Simulation summary

| crystal | space group | system | theory | remark | volume [Å³/atom] |
|---|---|---|---|---|---|
| Rb5AuI4 | I4/mmm | biaxially strained by +0.5% in the (001) plane | r2SCAN | - | 49.7 |
| ZrTi2Mo | P4/mmm | - | vdW-DF3-opt1 | - | 17.5 |
| Ba4CaS5 | I4/mmm | - | PET-OMat-S+D3(BJ) (machine-learned potential) | - | 30.8 |
| Zn3V2O8 | P-1 | - | PBEsol | - | 12.3 |
| Nb2VSi2 | P4/mbm | - | SevenNet-0 (machine-learned potential) | - | 15.1 |
| Co3Ag2Ru3 | P3m1 | - | HSE12s | not the ground state; doubtful | 14.8 |
| NbVC | P4/nmm | - | mBEEF | - | 12.0 |
| MgSbAs | Pna21 | - | PET-OMat-S (machine-learned potential) | - | 31.6 |